Calculated properties

formula; space group; system; theory; remark; result
α-Al2O3; R-3c; Pt on Al's site, charge -3, atom: Al with 6 O at 1.77 to 2.24 Å, 3.0 Å from the defect; r2SCAN meta-GGA; -; "net Bader charge on Al in the ground state 2.50 e; Al Bader charge variation ΔQ with respect to the perfect lattice -0.01 e"
AlN(0001) slab with three F adatoms per four first-layer Al atoms; -; "surface Al atom (bonded to F and 3 N; 1.8 Å below the adsorbate-free surface's top heavy atom; Al-F 1.80 Å, Al-N 1.88 Å) beside reacted HCl (split into Cl (on Al) and H (on F)), surface coverage 1.00 nm⁻²"; r2SCAN on r2SCAN+rVV10 geometries; "the slab has an unscreened polarization field; other products may be lower"; "net Bader charge of the aluminum atom in the ground state 2.43 e; Al Bader charge (core-hole state, incl. hole charge) 2.75 e"